Simulation summary

With rev-vdW-DF2//r²SCAN+rVV10, we obtain for the reaction O-H* + MoO2Cl2 → O-MoOCl2(OH)* on hydroxylated rutile SnO2(110) surface, terminal OH density 4.7 nm⁻² and bridging OH density 4.7 nm⁻² (1.29 nm² cell) (remark: not checked against measurements; other bonds change too; sensitive to the slab's thickness; the product is barely a minimum) a final-state energy with products adsorbed, relative to reactants at infinite separation of -0.54 eV.

Calculations on the reaction C5H13O2Si* + H2 → C5H14O2Si + H* at a full inhibitor layer of trimethoxy(propyl)silane (bound by Si(nPr)(OMe)3 + H* → SiC5H13O2* + CH4O; 1.8 per nm²) on O-covered TiN(111) (1 ML O in the sites the next N layer would occupy), 1/3 of the O carrying H (1.62 nm² cell) with r²SCAN+rVV10 (remark: this method missed its lab check on layers' densities and losses) yield a final-state energy with products adsorbed, relative to reactants at infinite separation of 1.19 eV, a reaction energy from the separated reactants to the separated products of 2.25 eV and a ΔE_des (gaseous product) of 1.06 eV.

Calculations on the reaction [C2H3O2]* + Ru(chd)(CO)3 → [C2H3O2]Ru(chd)(CO)2* + CO (Ru(chd)(CO)3 = tricarbonyl(1,3-cyclohexadiene)ruthenium) at a full inhibitor layer of acetic acid (bound by AcOH → C2H3O2* + ½ H2; 6.7 per nm²), less one molecule per cell, on clean Cu(111) (1.48 nm² cell) with optB88-vdW//r²SCAN+rVV10 (remark: not checked against measurements) yield a final-state energy with products adsorbed, relative to reactants at infinite separation of 0.89 eV and a reaction energy from the separated reactants to the separated products of 0.91 eV.

With rev-vdW-DF2//r²SCAN+rVV10, we obtain for the reaction Si-H* + Ru(EtCp)2 → Si-Ru(EtCp)* + EtCpH (Ru(EtCp)2 = bis(ethylcyclopentadienyl)ruthenium) on β-Si3N4(0001) with 6.0 Si-H and 6.0 NH per nm² (1.50 nm² cell) (remark: not checked against measurements) a final-state energy with products adsorbed, relative to reactants at infinite separation of 1.42 eV, a reaction energy from the separated reactants to the separated products of 1.88 eV and a ΔE_des (gaseous product) of 0.46 eV.

With optB88-vdW//r²SCAN+rVV10, we obtain for the reaction MoCl5 → MoCl4* + Cl* at a full inhibitor layer of butanethiol (bound by BuSH → C4H9S* + ½ H2; 5.3 per nm²), less one molecule per cell, on (110) face of tungsten with a half monolayer of atomic oxygen adsorbed in threefold hollow positions (2×1 periodicity) (1.70 nm² cell) (remark: not checked against measurements; a product has no bond to the surface, and might desorb; the reference layer relaxed to a lower form) a final-state energy with products adsorbed, relative to reactants at infinite separation of -1.51 eV.

Calculations on the reaction C4H9S* + H2O → BuSH + OH* at a full inhibitor layer of butanethiol (bound by BuSH + OH* → C4H9S* + H2O; 4.1 per nm²) on amorphous MoO3 with 4.1 × 10¹⁴ OH/cm² (model of Mo native oxide) (1.46 nm² cell) with HSE06-D3(BJ)//r²SCAN+rVV10 (remark: r2SCAN+rVV10 missed its lab check on layers' densities and losses; one patch of a glass that a learned potential made) yield a reaction energy from the separated reactants to the separated products of 0.73 eV.

With r²SCAN+rVV10, we obtain for the reaction N-H* + MoCl5 → N-MoCl4* + HCl on silicon (100)-(2×1) surface in which every dimer carries one NH2 group and one hydrogen atom (NH2 always on the same side of the row) (1.18 nm² cell) (remark: not checked against measurements; other bonds change too) a reaction energy from the separated reactants to the separated products of -0.58 eV.

Calculations on the reaction O-H* + MoO2Br2 → O-MoO2Br* + HBr on OH-terminated wz-CoO(0001), 5.7 bridge-bonded OH per nm², a model for cobalt's native oxide (1.40 nm² cell) with rev-vdW-DF2//r²SCAN+rVV10 (remark: not checked against measurements; other bonds change too; this method nearly closes the oxide's gap) yield a reaction energy from the separated reactants to the separated products of -1.13 eV.

Calculations on the reaction C2H3O2* + H2 → AcOH + H* at a full inhibitor layer of acetic acid (bound by AcOH + OH* → C2H3O2* + H2O; 3.4 per nm²) on amorphous WO3 surface bearing 4.1 OH groups per square nanometer, a model of the native oxide on W metal (1.46 nm² cell) with r²SCAN+rVV10 (remark: this method missed its lab check on layers' densities and losses; one patch of a glass that a learned potential made; other bonds change too; the reference surface relaxed to a lower form) yield a reaction energy from the separated reactants to the separated products of 0.92 eV.

Calculations on the reaction Co(C5H5)* + H2 → CoH* + CpH on Cu2O(100) with 5.6 bridging OH per nm² (a model of copper's native oxide), carrying the product of O-H* + CoCp2 → O-Co(C5H5)* + CpH (1.43 nm² cell) with rev-vdW-DF2//r²SCAN+rVV10 (remark: not checked against measurements; the precursor's own reaction is doubtful) yield a final-state energy with products adsorbed, relative to reactants at infinite separation of -0.31 eV.

Calculations on the reaction O-H* + HfCp(NMe2)3 → O-Hf(NMe2)3* + CpH (with further changes of bonds; HfCp(NMe2)3 = (cyclopentadienyl)tris(dimethylamido)hafnium) on α-cristobalite SiO2(101) with 4.9 single silanols per nm² (1.63 nm² cell) with optB88-vdW//r²SCAN+rVV10 (remark: not checked against measurements; other bonds change too; the gaseous product is hardly bound there) yield a final-state energy with products adsorbed, relative to reactants at infinite separation of -1.86 eV.

With rev-vdW-DF2//r²SCAN+rVV10, we obtain for the reaction Ru(tmm)(CO)3 → Ru(tmm)(CO)2* + CO* (Ru(tmm)(CO)3 = tricarbonyl(trimethylenemethane)ruthenium) at a full inhibitor layer of benzoic acid (bound by PhCOOH → C7H5O2* + ½ H2; 1.9 per nm²) on clean Ru(0001) (1.57 nm² cell) (remark: not checked against measurements; the inhibitors move aside, over an unknown barrier) a final-state energy with products adsorbed, relative to reactants at infinite separation of -0.59 eV.